1. orthorhombic TbAuIn2 (space group Cmcm, #63), interstitial H atom: DFT-r2SCAN (remark: 4f moments left out) binding energy of one added H atom -0.09 eV, volume that one added H atom takes up 4.3 Å³, change of the cell's net moment with one H atom added 0.00 μB
2. tetragonal Sr2CuAl7 (space group P-4m2, #115), interstitial H atom: DFT-r2SCAN binding energy of one added H atom 0.18 eV, volume that one added H atom takes up 3.2 Å³, change of the cell's net moment with one H atom added 0.00 μB